Computed values

Within r2SCAN+rVV10, an unsupported (011) nanosheet comprising 12 cationic layers of orthorhombic Pca21-HfO₂ (3 adsorbed H₂O per face in a 37 Å² cell, negative face given 1 H⁺ taken from the positive face, polar direction c) (remark: not checked against measurements) is found to have an average bond length d_avg of O coordinated to 3 metal atoms at the surface with negative polarization charge of 2.10 Å, an average net Bader charge of O with 3 cation neighbors at the P− surface of -1.31 e, a mean bond distance to the cation for 1-coordinate OH on the negatively polarised face of 2.07 Å, a mean atoms-in-molecules (AIM) charge of OH linked to 1 cation on the negatively poled face of -0.67 e, a mean bond length ⟨d⟩ between OH and its 2 cation neighbours on the face with negative bound charge of 2.20 Å and an average Bader charge of OH coordinated to 2 cations on the negatively polarized surface of -0.71 e.